DFT results

PBE0-D3(BJ)//ωB97X-D3(BJ) gives the gas-phase dissociative ionization e⁻ + InCl(OMe) → In(OMe) + Cl⁺ + 2 e⁻ (remark: not checked against measurements) a thermochemical threshold energy at 0 K of 15.06 eV.
r2SCAN+rVV10 predicts that one Mo atom on free-standing monolayer 1H-MoS2 with a 21.8° tilt boundary of pentagons and heptagons, with Mo-Mo bonds (where it lands) has a Bader charge of Mo of 0.68 e, a Hirshfeld moment of Mo of 0.62 μB, a net spin moment of 0 μB, a shortest Mo-S distance of 2.36 Å and a shortest Mo-Mo distance of 2.44 Å.